DFT results

Q: What does r2SCAN molecular dynamics give for the recoil ejection of SiO(CH3) from the surface of OCH₃-bearing α-cristobalite SiO₂(101), 4.9 per nm² (T = 0 K, supercell area 1.63 nm², one trajectory following a 31.68 eV outward normal recoil of the whole SiO(CH₃) species, with its Si atom 3.33 Å deeper than the topmost atom and 3 Si–O bonds to the surface)?
A: The kinetic energy of the SiO(CH3) along the normal (at 49.55 fs) is 8.53 eV, the kinetic energy of the SiO(CH3) along the normal (at 58.26 fs) is 8.00 eV, the kinetic energy of the SiO(CH3) along the normal (at 67.58 fs) is 7.77 eV and the kinetic energy of the SiO(CH3) along the normal (at 77.88 fs) is 7.57 eV.